Computed values

1. InBiTa2O8 [I-4]: DFT (PBEsol) hole mass (harmonic mean over directions) 1.638 m_e
2. CuInSi2O6 [R3], (0001) plane strained biaxially by +0.5%: HSE06 hybrid DFT (remark: doubtful) hole mass (harmonic mean over directions) 3.751 m_e
3. BaCa3Te4 [Cmmm]: r2SCAN meta-GGA hole mass (harmonic mean over directions) 0.370 m_e, shear modulus (Hill average) 23.09 GPa, Young's modulus (Hill average) 57.39 GPa, Poisson's ratio (Hill average) 0.243, longitudinal speed of sound in a polycrystal 3.889 km/s
4. Ga2Al3P5 [R3m], +3.6% [11-20] uniaxial strain: DFT (PBEsol) hole mass (harmonic mean over directions) 0.285 m_e, energy relative to the unstrained cell 9.842 meV/atom, uniaxial stress, positive in tension 4.293 GPa
5. Sr3Al3Ge2TaO14 [P321]: WC (remark: doubtful) hole mass (harmonic mean over directions) 2.901 m_e
6. Na2ScBiSe2S2 [P2/m], (001) plane strained biaxially by +0.5%: DFT (PBEsol) hole mass (harmonic mean over directions) 0.395 m_e, median energy of the optical transitions 4.076 eV, energy relative to the unstrained cell 0.307 meV/atom, mean in-plane stress, positive in tension 0.515 GPa
7. 15R-ZnS, +0.75% shear, axes [1-100] and [11-20]: r2SCAN meta-GGA hole mass (harmonic mean over directions) 0.443 m_e, energy relative to the unstrained cell 0.107 meV/atom, shear stress 0.250 GPa; vs measured: unstrained ZnS (phase not stated): hole mass = 0.59 m_e
8. AgGa4AlSe8 [P-42m]: r2SCAN meta-GGA hole mass (harmonic mean over directions) 0.885 m_e, shear modulus (Hill average) 20.29 GPa, Young's modulus (Hill average) 52.01 GPa, elastic constant C11 65.04 GPa, elastic constant C12 40.93 GPa
9. ZrSn2Se6 [P-3m1]: DFT-LDA hole mass (harmonic mean over directions) 0.606 m_e
10. Sb2Ga2S5Se [C2]: r2SCAN meta-GGA (remark: doubtful) hole mass (harmonic mean over directions) 1.084 m_e, transverse speed of sound in a polycrystal 1.693 km/s, elastic Debye temperature 189.8 K
11. W2RuCo2Si4 [P3m1]: r2SCAN meta-GGA (remark: doubtful: the gap is so narrow that the bands may be inverted) hole mass (harmonic mean over directions) 1.000 m_e
12. orthorhombic KCNS: DFT-LDA (remark: doubtful) hole mass (harmonic mean over directions) 1.242 m_e
13. MnN2S2 [P-3m1]: r2SCAN+rVV10 hole mass (harmonic mean over directions) 0.894 m_e, largest spin moment on one atom 3.158 μB
14. BeCuGaSe3 [Cc], +0.5% biaxial strain in the (001) plane: r2SCAN meta-GGA (remark: doubtful) hole mass (harmonic mean over directions) 0.443 m_e
15. SrCaSnPbTe4 [P2/m], +2% uniaxial strain along [010]: GLLB-SC hole mass (harmonic mean over directions) 0.375 m_e
16. orthorhombic BaSi2, (010) plane strained biaxially by +1.5%: DFT (PBEsol) hole mass (harmonic mean over directions) 0.473 m_e, energy relative to the unstrained cell 2.344 meV/atom, mean in-plane stress, positive in tension 0.873 GPa
17. ScPO4 [Cmcm]: r2SCAN meta-GGA (remark: doubtful) hole mass (harmonic mean over directions) 1.872 m_e
18. Cd5Zn2S6Se [R3m], -3% [0001] uniaxial strain: r2SCAN meta-GGA hole mass (harmonic mean over directions) 0.537 m_e, energy relative to the unstrained cell 5.714 meV/atom, uniaxial stress, positive in tension -2.342 GPa
19. Si [C2/m], +1.2% biaxial strain in the (010) plane: DFT-LDA hole mass (harmonic mean over directions) 0.245 m_e, energy relative to the unstrained cell 3.589 meV/atom, mean in-plane stress, positive in tension 2.329 GPa; vs measured: unstrained Si (Fd-3m): hole mass = 0.49 m_e (300 K)
20. C12H14N4O6Zn [P-1]: rVV10 (remark: doubtful) hole mass (harmonic mean over directions) 3.094 m_e
21. Cs3AsS4 [I-43m]: v2-sregTM hole mass (harmonic mean over directions) 2.510 m_e
22. CaHgPH [P63mc]: DFT (PBEsol) hole mass (harmonic mean over directions) 0.388 m_e
23. Mg2Hg3Zn2Te7 [R3m]: WC hole mass (harmonic mean over directions) 0.126 m_e
24. Li2GeSe3 [Imm2]: r2SCAN meta-GGA hole mass (harmonic mean over directions) 0.936 m_e
25. ScInS2 [R-3m]: r2SCAN meta-GGA hole mass (harmonic mean over directions) 0.292 m_e, shear modulus (Hill average) 29.47 GPa, Young's modulus (Hill average) 74.52 GPa, elastic constant C11 100.1 GPa, elastic constant C12 26.79 GPa
26. Mo2VReS8 [Imm2], (010) plane strained biaxially by +2.4%: r2SCAN+D3(BJ) (remark: doubtful: the gap is so narrow that the bands may be inverted) hole mass (harmonic mean over directions) 0.724 m_e
27. Rb3VSeTe3 [R3m]: DFT (PBEsol) hole mass (harmonic mean over directions) 0.726 m_e, elastic constant C11 15.95 GPa, elastic constant C12 10.80 GPa, elastic constant C13 9.85 GPa, elastic constant C33 24.28 GPa
28. Ca2Ga2O5 [Ima2], (001) plane strained biaxially by -1%: DFT (PBEsol) (remark: doubtful) hole mass (harmonic mean over directions) 1.001 m_e
29. C4H4I2HgN2 [C2/c]: MS-PBEl (remark: doubtful) hole mass (harmonic mean over directions) 0.912 m_e
30. Au2CdSiSeTe3 [P1]: vdW-DF-cx (remark: doubtful) hole mass (harmonic mean over directions) 0.813 m_e
31. HfGeO4 [I-4m2]: DFT (PBEsol) (remark: doubtful) hole mass (harmonic mean over directions) 3.762 m_e
32. Na2ZnSnSe4 [I-42m]: WC hole mass (harmonic mean over directions) 0.574 m_e